| compound | system | functional | remark | result |
|---|---|---|---|---|
| Al adatom on a free-standing GaS monolayer containing a single top-layer S vacancy | - | r2SCAN+rVV10 | this method missed its lab check; a lower state that displaces an atom of the sheet isn't counted | maximum binding energy over all sites, relative to the free atom (positive = bound) 2.30 eV; E<sub>f</sub> at the lowest-energy site (μ_Al = bulk Al) 1.43 eV; relative energy of the deepest site (zero: adatom on pristine sheet) -1.50 eV |
| Si-I | complex formed by aluminum on a lattice site and gold on a lattice site (Al<sub>Si</sub>–Au<sub>Si</sub>), net spin 1 μB at charge +1 and 2 μB at charge 0 | HISS | the spin is unsure; such values missed their lab check | lattice relaxation energy in charge state +1, starting from the relaxed structure of charge state 0 0.09 eV; Huang–Rhys factor in charge state +1, starting from the geometry of charge state 0 6.0; accepting-mode phonon energy ħΩ for charge state +1, along the +1/0 configuration coordinate 16 meV; lattice relaxation energy in charge state 0, starting from the relaxed structure of charge state +1 0.11 eV; Huang–Rhys factor in charge state 0, starting from the geometry of charge state +1 6.8; accepting-mode phonon energy ħΩ for charge state 0, along the +1/0 configuration coordinate 16 meV |
| bare α-Al2O3(0001) | surface Al atom (bonded to 3 O, and to N of the adsorbate; 0.4 Å above the adsorbate-free surface's top heavy atom; one of 2 alike) beside the adsorbed product of the step Hf(NEtMe)4 → Hf(NEtMe)3* + NEtMe*, coverage 0.73 per nm² | r2SCAN ΔSCF on r2SCAN+rVV10 geometries | its lab check passed, but had no case like this; its calibration, in a metal, may not carry over; the product may have lower forms | Al 2p3/2 core-electron binding energy (CEBE) from the adsorbate-free substrate's vacuum level on a scale anchored to one measured line 78.12 eV |
| rutile (TiO<sub>2</sub>) | complex formed by an aluminum substitutional on titanium and an oxygen vacancy (Al<sub>Ti</sub>–V<sub>O</sub>), charge +2, spin 1/2, about C1 symmetry, nucleus: O with 2 Ti at 1.86 to 2.12 Å and 1 Al at 1.89 Å, 2.58 Å from the atom with the most spin | DD-PBE0 on HSE06 geometries | the sign means little, as η is near 1 | quadrupolar coupling constant χ of oxygen-17 -1.91 MHz |
| near-interfacial V_O in an amorphous Al<sub>2</sub>O<sub>3</sub>/InGaZn<sub>4</sub>O<sub>7</sub> bilayer, both layers amorphous | 5.1 Å into the amorphous Al2O3 from interface 2, at a site bonded to 3 Al | HSE06 | one site in one model; shallow levels aren't counted; a lower structure may be missing | thermodynamically stable charge state for all Fermi levels in the gap of amorphous InGaZn<sub>4</sub>O<sub>7</sub> 2 e |
| the gas-phase dissociative ionization e⁻ + SiH2(OiPr) → SiH2⁺ + OiPr + 2 e⁻ | - | B2GP-PLYP-D3(BJ)//ωB97X-D3(BJ) | not checked against measurements | 0 K thermochemical limit for the reaction 12.79 eV |
| Cl substituting for Al at the metastable form of the coincidence interface of Al-terminated θ-CuAl2(001) with Ta-terminated WC-type TaN(0001) | one solute atom per 1.08 nm², matched at 3:15 surface cells, rotated by 15°, TaN strained by 0.1% and -3.7% | PBEsol | not checked against measurements; an idealized interface, with no sites tried inside the TaN; the clean interface may be only metastable | ΔE<sub>seg</sub> for the lowest-energy segregation site, bulk CuAl<sub>2</sub> substitutional reference (negative = attractive) -0.87 eV |
| a 4-atom Mo cluster on Al(111) | lowest flat-lying form | r2SCAN+rVV10 | - | shortest intracluster Mo–Mo distance 2.30 angstrom; d<sub>min</sub> to surface Al 2.54 angstrom; Hirshfeld net spin population N↑ − N↓ of the cluster 1.3 Bohr magnetons; E<sub>adh</sub> (vs. isolated cluster at its as-adsorbed geometry, positive if bound) 8.67 eV |
| cubic GaAs | complex formed by a gallium vacancy and hydrogen at an interstitial site (V<sub>Ga</sub>–H<sub>i</sub>), charge 0, spin 1, about Cs symmetry, nucleus: As with 3 Ga at 2.44 to 2.47 Å, 3.68 Å from the atom with the most spin | HSE06 | the ground state is unsure; the isotropic part lacks core polarization; in a test radical the isotropic part was over 25% off the all-electron value | ⁷⁵As hyperfine principal component A<sub>1</sub> (ordered by increasing magnitude) 179 MHz; principal HFCC A(⁷⁵As), intermediate in magnitude 182 MHz; largest-magnitude principal value of the ⁷⁵As hyperfine tensor 300 MHz |
| reaction Ir(acac)(CO)2(g) + 1/2 SiH4(g) → Ir(s) + 1/2 SiH3OC(CH3)(CHC(CH3)(O))(g) + 2 CHCOH(g) + 1/2 CO2(g) | acac: acetylacetonate | rev-vdW-DF2 | this method missed its lab check, putting depositions too far uphill | reaction energy (electronic) 4.82 eV; Gibbs free energy of reaction at 200 °C and 1 bar partial pressure of each gas 3.46 eV; Gibbs free energy of reaction at 300 °C and 1 bar partial pressure of each gas 3.20 eV; Gibbs free energy of reaction at 400 °C and 1 bar partial pressure of each gas 2.93 eV |
| decomposition of adsorbed CCHCHCC to adsorbed CHCC and adsorbed CHC on Al/Ni-terminated NiAl(110) | - | harmonic transition-state theory on rev-vdW-DF2 | this method missed its lab check on barriers | log10 of the forward rate coefficient in s⁻¹ at 200 °C -2.6; log10 of the forward rate coefficient in s⁻¹ at 300 °C 0.1; log10 of the forward rate coefficient in s⁻¹ at 400 °C 2.1; log10 k<sub>b</sub> (s⁻¹ per site, unit coverages) at 300 °C 6.8 |
| gaseous MoCl2(PMe3)⁻ | sextet, anion of: dichloro(trimethylphosphine)molybdenum | r2SCAN-D4//ωB97X-D3(BJ) | the doublet is spin-contaminated, so the true gap may differ much; a ground state's spin is unsure | electronic energy difference, doublet minus sextet 0.43 eV |